First-principles data

PBEsol + Boltzmann transport with a constant relaxation time predicts that Ca2Os3B5 in C2, monoclinic (r2SCAN structure, axes b < c < a) (remark: the same calculation in r2SCAN missed its lab check on Hall coefficients for a constant mean free path; the mean Hall coefficient's sign depends on the scattering that is assumed) has an ordinary RH at 295 K (low-field limit, directional average, negative if electron-like) of 0.160 ×10⁻¹⁰ m³/C.

r²SCAN gives Cu3AsS4 in P-43m, cubic a cell length a of 5.260 Å.